With DFT (PBEsol), we obtain for a (0001)-oriented trigonal Ni9Al2Ge surface (P-3m1) (thickness t = 6.1 Å) a DOS near EF (about ±0.2 eV) of 1.121 states/eV per atom, a spin polarisation of the electronic states near the Fermi level of -30.20 % and a largest on-site spin moment of 0.236 μ_B. Calculations on a (11-20)-oriented rhombohedral La2SbBi surface (R-3m) (thickness t = 4.6 Å) with DFT (PBEsol) yield an average nearest-neighbor distance of 3.082 Å, a vertical distance between the film's topmost and bottommost nuclei of 2.474 Å and a minimum atomic pair distance r_min of 3.063 Å. With DFT (PBEsol), we obtain for the neutral V_{B} defect (next to 2 C) in boron carbide (B13C2) (calculated in a cell of 30 atoms) a DOS near EF (about ±0.4 eV) of 0.138 states/eV per atom. With DFT (LDA), we obtain for monoclinic SnHfGeSiO8 (Pm) a reciprocal of the direction-averaged inverse hole effective mass of 1.720 m₀. Calculations on a (001)-oriented monoclinic Nb2W5 surface (C2/m) (thickness t = 5.2 Å) with DFT (PBEsol) yield a WF of 4.11 eV. With DFT (PBE), we obtain for the Ga_{Zn} defect (next to 2 S and 2 Se) in orthorhombic Zn3S2Se (Imm2) (substitution level 1/15) (remark: doubtful: it includes the strain energy of another functional's geometry) a substitution energy of 1.41 eV. Calculations on a neutral N vacancy (site 1 of 2) in orthorhombic MgGeN2 (Pna21) (32-atom cell) with DFT (PBEsol) yield a net μ_spin per cell of 1 μ_B and a largest on-site spin moment of 0.229 μ_B. Calculations on rhombohedral Tl3NS3 (R3m) with DFT (r2SCAN) yield a reciprocal of the direction-averaged inverse hole effective mass of 0.734 m₀.